Computed values

At the LAK on r²SCAN geometries level, an O atom (bonded to 3 Ga; 3.08 Å from the defect) at an O vacancy (charge +2; the missing O was bonded to 3 Ga; nearest metals Ga at 1.7 Å, Ga at 2.0 Å, Ga at 2.8 Å, Ga at 3.3 Å and Ga at 3.3 Å) in amorphous Ga2O3 (remark: such values missed their lab check; a learned potential made the glass; includes a lasting rearrangement of the glass) shows a ¹⁷O C_Q of 5.96 MHz. At the HSE06 on r²SCAN geometries level, an O atom (bonded to 1 In, 1 Ga and 1 Zn at 1.81 to 2.16 Å) in amorphous In-Ga-Zn oxide (In:Ga:Zn = 2:1:3) (defect-free, quenched sample 5) (remark: such values missed their lab check; a learned potential made the glass) shows a ¹⁷O C_Q of 4.39 MHz. According to LAK on r²SCAN geometries, an O atom (bonded to 4 In; 3.18 Å from the defect) at an O vacancy with one H 2.8 Å away (charge -1; as H on metal; the missing O was bonded to 3 In; the metals nearest to the vacant site are In at 1.6 Å, In at 1.8 Å, In at 2.3 Å, In at 3.2 Å and Ga at 3.6 Å) in non-crystalline In–Ga–Zn oxide with [In]:[Ga]:[Zn] = 3:1:1 (remark: such values missed their lab check; a learned potential made the glass; it may ionize in a larger cell; metals trap two of the electrons, and in HSE06 such forms are almost never as stable as charge +1) has a ¹⁷O C_Q of 1.60 MHz. According to r²SCAN, an O atom (bonded to 3 Ga; to 1 In and 2 Ga without the defect; 1.60 Å from the defect) at interstitial H (charge -1; as a hydroxyl; nearest metals Ga at 2.4 Å, In at 2.7 Å, Ga at 2.8 Å, Ga at 3.0 Å and Ga at 3.0 Å) in amorphous In-Ga-Zn oxide (In:Ga:Zn = 3:2:1) (remark: such values missed their lab check; a learned potential made the glass; metals trap two of the electrons, and in HSE06 such forms are almost never as stable as charge +1) has a ¹⁷O C_Q of -3.17 MHz and an electric-field-gradient (EFG) asymmetry η of 0.31. At the LAK on r²SCAN geometries level, an O atom (bonded to 2 In and 1 Zn; 3.18 Å from the defect) at interstitial H (charge +1; as a hydroxyl; nearest metals Ga at 2.5 Å, In at 2.6 Å, In at 2.6 Å, In at 2.8 Å and Zn at 3.2 Å) in non-crystalline In–Ga–Zn oxide with [In]:[Ga]:[Zn] = 2:3:1 (remark: such values missed their lab check; a learned potential made the glass; includes a lasting rearrangement of the glass) shows a ¹⁷O C_Q of 5.82 MHz. At the HSE06 on r²SCAN geometries level, an O atom (bonded to 2 In and 1 Ga at 1.92 to 2.13 Å) (the higher in coupling of 2 such) in non-crystalline In-Ga oxide of metal composition In:Ga = 2:1 (defect-free, quenched sample 3) (remark: such values missed their lab check; a learned potential made the glass) shows a ¹⁷O C_Q of 4.99 MHz. According to LAK on r²SCAN geometries, an O atom (bonded to 2 In and 1 Ga; 3.79 Å from the defect) at interstitial H (charge -1; as a hydroxyl; nearest metals Ga at 2.4 Å, Ga at 2.6 Å, Ga at 2.6 Å, In at 2.7 Å and In at 3.4 Å) in non-crystalline In-Ga oxide of metal composition In:Ga = 1:1 (remark: such values missed their lab check; a learned potential made the glass; metals trap two of the electrons, and in HSE06 such forms are almost never as stable as charge +1) has a ¹⁷O C_Q of 3.99 MHz. According to r²SCAN, an O atom (bonded to 1 In, 1 Ga and 2 Zn; 2.78 Å from the defect) at interstitial H (charge -1; as H on metal; nearest metals Zn at 1.6 Å, In at 1.9 Å, Ga at 2.8 Å, In at 2.9 Å and Ga at 3.0 Å) in non-crystalline In–Ga–Zn oxide with [In]:[Ga]:[Zn] = 4:1:1 (remark: such values missed their lab check; a learned potential made the glass; usually not the lowest form at this charge; includes a lasting rearrangement of the glass) has a ¹⁷O C_Q of 2.52 MHz and an electric-field-gradient (EFG) asymmetry η of 0.45.